{"formula": "CuSeF6", "sg": "P-1, #2", "xc": "r²SCAN+U", "magnetic moment [μB per atom]": 0.0}
{"formula": "scandium copper antimonide Sc6CuSb2", "sg": "P-62m, #189", "xc": "r²SCAN", "magnetic moment [μB per atom]": 0.6}
{"formula": "potassium iron neptunium oxide K3FeNp2O9", "sg": "P-3m1, #164", "xc": "r²SCAN", "magnetic moment [μB per atom]": 0.0}
{"formula": "Y-Mg-Rh-Al compound Y16Mg3Rh4Al", "sg": "R3m, #160", "xc": "r²SCAN", "magnetic moment [μB per atom]": 0.1}